DFT results

VO2 (Pmc21), on the lattice of MnO2
functional: PBE
mean distance to the nearest neighbour: 1.837 Å
mean distance from the V site to its 6 nearest neighbours: 1.932 Å

CaAlMn2Bi4 (Pmm2), on the lattice of CaMgMn2Bi4
functional: PBEsol
mean distance to the nearest neighbour: 2.890 Å

Sn4SiGe3N8 (P1), on the lattice of Zn4SiGe3N8
functional: PBE
mean distance to the nearest neighbour: 1.910 Å
mean distance from the Sn site to its 4 nearest neighbours: 2.218 Å

CoPdSi4 (R-3m), -3% uniaxial strain along [0001], other dimensions held
functional: r2SCAN
mean distance to the nearest neighbour: 2.299 Å
shortest distance from Co to its first shell of neighbours: 2.193 Å
longest distance from Co to its first shell of neighbours: 2.339 Å

c-boron phosphide, -3% uniaxial strain along [110], other dimensions held
functional: PBE
mean distance to the nearest neighbour: 1.937 Å
shortest distance from B to its first shell of neighbours: 1.937 Å
longest distance from B to its first shell of neighbours: 1.961 Å

CoRu (R-3m), on the lattice of CoFe
functional: PBEsol
mean distance to the nearest neighbour: 2.474 Å
mean distance from the Ru site to its 12 nearest neighbours: 2.477 Å

ordered AlAs0.5Sb0.5 (P-4m2), on the lattice of Ga2AsSb
functional: PBEsol
mean distance to the nearest neighbour: 2.519 Å
mean distance from the Al site to its 4 nearest neighbours: 2.553 Å

SrCo2P2 (I4/mmm), +1.6% uniaxial strain along [001], other dimensions held
functional: PBEsol
mean distance to the nearest neighbour: 2.384 Å
shortest distance from Co to its first shell of neighbours: 2.191 Å
longest distance from Co to its first shell of neighbours: 2.191 Å

ordered In0.5Ga0.5As (P3m1), on the lattice of InGaP2
functional: PBE
mean distance to the nearest neighbour: 2.442 Å
mean distance from the As site to its 4 nearest neighbours: 2.486 Å

MnCl2 (P-3m1), on the lattice of TiCl2
functional: rVV10
mean distance to the nearest neighbour: 2.485 Å
mean distance from the Mn site to its 6 nearest neighbours: 2.485 Å

SiSeH2 (P4/mmm), on the lattice of SiTeH2
functional: PBE
mean distance to the nearest neighbour: 1.966 Å
mean distance from the Se site to its 2 nearest neighbours: 2.735 Å

SnGeO4 (I-4m2), +2.4% uniaxial strain along [001], other dimensions held
functional: PBE
mean distance to the nearest neighbour: 1.961 Å
shortest distance from Ge to its first shell of neighbours: 1.906 Å
longest distance from Ge to its first shell of neighbours: 1.998 Å

NbTa5 (Cmmm), on the lattice of NbMo5
functional: LDA
mean distance to the nearest neighbour: 2.710 Å
mean distance from the Ta site to its 8 nearest neighbours: 2.716 Å

ZrSeS, freestanding sheet, on the lattice of SnSeS
functional: PBE
mean distance to the nearest neighbour: 2.623 Å
height between the outermost atoms: 3.193 Å
mean distance from the Zr site to its 6 nearest neighbours: 2.649 Å

K2BiNbO6 (Pm), on the lattice of K2TaNbO6
functional: PBEsol
mean distance to the nearest neighbour: 2.116 Å
mean distance from the Bi site to its 6 nearest neighbours: 2.020 Å

bilayer calcium ruthenate (I4/mmm), on the lattice of Sr3Ru2O7
functional: PBEsol
mean distance to the nearest neighbour: 2.095 Å
mean distance from the Ca site to its first shell of neighbours: 2.713 Å